Calculated properties

According to HSE06, the (001) surface of NiRh4 [I4/mmm, #139] (18.2 Å slab) (remark: doubtful: it includes the strain energy of another functional's geometry) has an E_surf of 2.76 J m⁻². At the revPBE0 level, O7ScTi2Y [C2, #5] shows a computed widest DOS gap near the Fermi level E_F of 6.256 eV and a computed gap between the highest occupied and lowest unoccupied levels of 6.256 eV. At the HSEsol level, a neutral Pd-on-Ga antisite in Nb6PdGa [Pm-3] (32-atom cell) shows a density of states N(E) averaged over approximately E_F ± 0.4 eV of 0.909 states/eV per atom. According to r2SCAN, the (010) surface of As3GaIn4Sb2 [Cm, #8] (6.6 Å slab) has a VBM depth below vacuum of 4.99 eV. At the r²SCAN+rVV10 level, the (11-20) surface of Cl6Mn2Pb [P-31m, #162] (9.7 Å slab) shows a net magnetization of 1.11 μ_B/atom. According to SCAN+rVV10, vanadium on the Cr site in C11b AlCr2 (sublattice concentration 1/18) (remark: doubtful: it includes the strain energy of another functional's geometry) has an energy of substitution of -0.29 eV. According to MACE-MPA-0 (machine-learned potential), the (11-20) surface of Zr2Pd3NiAl2 [P3m1] (8.4 Å film) has an E_surf of 1.62 J m⁻². At the WC level, Mo substituting for Sn in Cd2SnO4 [Pbam] (1 in 4) (remark: doubtful: the moment doesn't fit the electron count, so bands are partly filled on this k-mesh) shows a net spin magnetisation per cell of 1.519 μB and a maximum atom-resolved spin moment of 1.190 μB. At the HSE12 level, the (100) surface of BaMgO5Y2 [Immm, #71] (7.5 Å slab) shows a computed E_gap of 3.98 eV. At the PBEsol level, AuC2K [P4/mmm, #123] shows an average volume per atom of 23.1 Å³ per atom. According to PBEsol, a neutral H interstitial in Nb14PtRu [Cmmm, #65] (32 atoms/cell) has a density of states N(E) averaged over approximately E_F ± 0.4 eV of 0.870 states/eV per atom. At the HSE06 level, the (001) surface of BaS3Te [Pnma, #62] (16.5 Å slab) shows an EA of 2.56 eV. At the PBEsol level, the (100) surface of GeSY [P4/nmm, #129] (11.2 Å slab) shows an E_surf of 1.24 J m⁻². At the HISS level, the (001) surface of Ag8Al [I4/mmm, #139] (8.1 Å slab) shows a WF of 4.20 eV. According to PET-OMat-S (machine-learned potential), HfN4NbZr2 [P4/mmm, #123] has a polycrystalline shear modulus in the Voigt-Reuss-Hill approximation of 126.0 GPa, an E_Hill of 324.0 GPa, an elastic constant C11 of 418.5 GPa, an elastic constant C12 of 228.8 GPa, an elastic constant C13 of 110.6 GPa and an elastic constant C33 of 529.3 GPa. According to LDA, a sheet of WMoSSe3 (remark: doubtful) has an EA of 4.16 eV. At the GAM level, beta-Nb2C [P-31m] shows a computed E_gap of 0.00 eV. As measured, NbC0.5 (alloy, orthorhombic) has a band gap of 0 eV (a metal, no gap). According to AM05, BNi6Si2 [P31m, #157] has a density of states N(E) averaged over approximately E_F ± 0.4 eV of 0.488 states/eV per atom. According to r²SCAN+SOC, Sr2Ag4Zn3In [P-4m2] has a density of states N(E) averaged over approximately E_F ± 0.4 eV of 0.449 states/eV per atom. According to vdW-DF-cx, Ru on the Mg site in MgO2 [Pa-3, #205] (sublattice concentration 1/8) has a computed gap between the highest occupied and lowest unoccupied levels of 0.197 eV. According to PBEsol, the (110) surface of Ru2RhAl3 [P4/mmm] (8.4 Å film) has a density of states N(E) averaged over approximately E_F ± 0.2 eV of 0.777 states/eV per atom. According to r2SCAN, the (11-20) surface of Sn2SrTe3 [P-3m1, #164] (9.0 Å slab) has a VBM depth below vacuum of 4.43 eV. According to r²SCAN+rVV10, delta-Al3Ni2 [P-3m1] has a density of states N(E) averaged over approximately E_F ± 0.4 eV of 0.267 states/eV per atom. At the PBEsol level, In on the Pd site (next to 4 Cu, 7 Pd and 3 Ti) in Cu4Pd7Ti [P-3m1, #164] (doped with 3.57% indium) shows a density of states N(E) averaged over approximately E_F ± 0.4 eV of 0.637 states/eV per atom. According to r2SCAN, Al5NiTaTi [P4/mmm, #123] has a density of states N(E) averaged over approximately E_F ± 0.4 eV of 0.623 states/eV per atom, a near-E_F spin polarization of 6.41 % and a maximum atom-resolved spin moment of 0.595 μB. At the r2SCAN level, the (001) surface of Ge2Rh4Y [P42/mnm, #136] (5.8 Å slab) shows a WF of 4.42 eV. According to r²SCAN+rVV10, the neutral Ti vacancy (13-fold site) in FeTi4Zn [P4/mmm, #123] (24 atoms/cell) has a density of states N(E) averaged over approximately E_F ± 0.4 eV of 0.930 states/eV per atom. According to LDA, the neutral Ga vacancy (site 3 of 3) in BGa3N3P [P3m1, #156] (32 atoms/cell) (remark: doubtful: the moment doesn't fit the electron count, so bands are partly filled on this k-mesh) has a net spin magnetisation per cell of 1.999 μB and a maximum atom-resolved spin moment of 0.210 μB. According to PBEsol, the neutral Pd vacancy in Pd2Zn7Zr3 [C2/m, #12] (36 atoms/cell) has a density of states N(E) averaged over approximately E_F ± 0.4 eV of 0.807 states/eV per atom. According to r2SCAN, the (0001) surface of BiLaO3 [R-3, #148] (9.9 Å slab) has an E_surf of 1.07 J m⁻². According to PET-OMAD-S (machine-learned potential), Cl on the Se site (6-fold site) in BaCu4Se3 [Cmcm, #63] (sublattice concentration 1/12) has an energy of substitution of 0.12 eV. At the MEAM (force field) level, FePt4 [I4/m, #87] shows an elastic constant C44 of 93.75 GPa, an isotropic Poisson ratio (VRH) of 0.379, a longitudinal sound velocity v_l (polycrystalline) of 4.343 km s⁻¹, a v_t (polycrystal) of 1.917 km s⁻¹ and a θ_D^el of 264.7 K.